First-principles data

Sc2Ru5Si3 (space group #36); r2SCAN; mean Bader basin volume (Sc): 10.0 Å³; mean Bader basin volume (Ru): 18.1 Å³; mean Bader basin volume (Si): 12.0 Å³
C12H10Cl3N2Sb (space group P-1); r2SCAN+rVV10; mean Bader basin volume (N): 14.0 Å³; mean Bader basin volume (H): 6.0 Å³; mean Bader basin volume (C): 10.7 Å³; mean Bader basin volume (Sb): 19.4 Å³; mean Bader basin volume (Cl): 32.1 Å³
Y2NiCu2 (space group #12); r2SCAN; mean Bader basin volume (Y): 16.6 Å³; mean Bader basin volume (Ni): 19.2 Å³; mean Bader basin volume (Cu): 21.4 Å³
ZnIn2Bi (space group #123); r2SCAN+rVV10; mean Bader basin volume (Zn): 18.6 Å³; mean Bader basin volume (In): 24.2 Å³; mean Bader basin volume (Bi): 31.0 Å³